First-principles data

WReSe4 [Cm]
functional: PBE+D3(BJ)
mean spacing of the layers: 6.421 Å

Br6GdY [C2, monoclinic]
functional: PBE+D3(BJ)
mean spacing of the layers: 6.363 Å

ordered W0.25Mo0.75S2 [Pm, monoclinic]
functional: PBE+D3(BJ)
mean spacing of the layers: 5.998 Å

Hf2S3Se3Sn [Cm, monoclinic]
functional: PBE+D3(BJ)
mean spacing of the layers: 5.981 Å

GeSe6Sn2 [C2/m, monoclinic]
functional: PBE+D3(BJ)
mean spacing of the layers: 5.946 Å

SSeSn [Cm, monoclinic]
functional: PBE+D3(BJ)
mean spacing of the layers: 5.941 Å

S3SeSnV [P21/m, monoclinic]
functional: PBE+D3(BJ)
mean spacing of the layers: 5.530 Å

PtS2Se2Sn [P2/m, monoclinic]
functional: rev-vdW-DF2
mean spacing of the layers: 5.495 Å